DFT results

At the r2SCAN+rVV10 level, neutral V_W in hexagonal TiW₂NbSe₈ (P-6m2) (36-atom cell, chemical potentials of the pure elements) shows a defect formation energy of 5.0 eV.
At the HSE06 level, a thin (110)-oriented layer of Ti₄IrCu (ca. 8 Å thick, outermost copper exchanged for silver) shows a net spin moment of 0.4 μ_B/atom.